## orthorhombic LaYNi₄In₂ (space group Pmm2)
DFT-r2SCAN results
formation energy: -0.44 eV per atom

## Zr2MoIr (space group Fm-3m)
DFT-r2SCAN results
formation energy: -0.55 eV per atom

## cubic CaLa₃Ru (space group Pm3̄m)
DFT-r2SCAN results
formation energy: -0.18 eV per atom

## monoclinic Cs₂CeIn₂As₄ (space group C2/m)
r2SCAN+rVV10 results
formation energy: -0.81 eV per atom

## LaMg2PtSi (space group I4mm)
DFT-r2SCAN results
formation energy: -0.80 eV per atom

## trigonal Ni₂GaAl₂ (space group P3̄m1)
DFT-r2SCAN results
formation energy: -0.56 eV per atom

## tetragonal YSbOSe₂ (space group P4/nmm)
r2SCAN+rVV10 results
formation energy: -1.85 eV per atom

## orthorhombic MgAg₆Zn₆ (space group Immm)
DFT-r2SCAN results
formation energy: -0.07 eV per atom

## rhombohedral Cu₉Se₈ (space group R3m)
DFT-r2SCAN results
formation energy: -0.18 eV per atom

## monoclinic Au₃Sn₂Bi₂ (space group C2/m)
r2SCAN+rVV10 results
formation energy: -0.05 eV per atom

## orthorhombic La₂Ag₅Zn₃ (space group Ibam)
DFT-r2SCAN results
formation energy: -0.24 eV per atom

## orthorhombic Rb₂NaCaBr₅ (space group Cmc2₁)
r2SCAN+rVV10 results
formation energy: -2.04 eV per atom

## cubic MgFeRh₂ (space group Fm3̄m)
DFT-r2SCAN results
formation energy: -0.40 eV per atom

## trigonal K₄Pu₂Br₉ (space group P3̄c1)
r2SCAN+U results
formation energy: -1.99 eV per atom

## tetragonal ordered Hg₀.₈Cd₀.₂Se (space group I4̄m2)
r2SCAN+rVV10 results
formation energy: -0.33 eV per atom

## monoclinic Y₁₁Ta₅O₂₈ (space group Pm)
DFT-r2SCAN results
formation energy: -3.62 eV per atom

## LuGeO3Cl (space group C2/m)
DFT-r2SCAN results
formation energy: -2.57 eV per atom

## tetragonal Sr₂Zn₃AlSn₄ (space group P4̄m2)
DFT-r2SCAN results
formation energy: -0.37 eV per atom

## monoclinic RbZrCl₅ (space group C2/c)
r2SCAN+rVV10 results
formation energy: -2.21 eV per atom

## cubic BaPd₄Si₁₂ (space group Im3̄)
DFT-r2SCAN results
formation energy: -0.16 eV per atom

## tetragonal La₂Ni₄Sb₃P (space group P4̄m2)
DFT-r2SCAN results
formation energy: -0.78 eV per atom

## tetragonal CoNiPd₂ (space group P4/mmm)
DFT-r2SCAN results
formation energy: 0.05 eV per atom

## SrMnRuGe2 (space group I-4m2)
DFT-r2SCAN results
formation energy: -0.50 eV per atom

## hexagonal YMgSn (space group P6̄2m)
DFT-r2SCAN results
formation energy: -0.61 eV per atom

## KIn2PuCl6 (space group C2)
r2SCAN+U results
formation energy: -1.80 eV per atom

## orthorhombic Bi₂CdGeO₆ (space group Pbcn)
DFT-r2SCAN results
formation energy: -1.49 eV per atom

## Heusler Fe₂VGe
DFT-r2SCAN results
formation energy: -0.14 eV per atom

## orthorhombic CoPd (space group Pmma)
DFT-r2SCAN results
formation energy: 0.04 eV per atom

## orthorhombic La₃ScSe₆ (space group Cmc2₁)
r2SCAN+rVV10 results
formation energy: -2.18 eV per atom

## tetragonal In₂GaF₅ (space group P4/mmm)
DFT-r2SCAN results
formation energy: -2.31 eV per atom

## tetragonal Sr₂Pd₃SnGe₄ (space group P4̄m2)
DFT-r2SCAN results
formation energy: -0.61 eV per atom

## LaCrIrO6 (space group P-31c)
r2SCAN+U results
formation energy: -2.16 eV per atom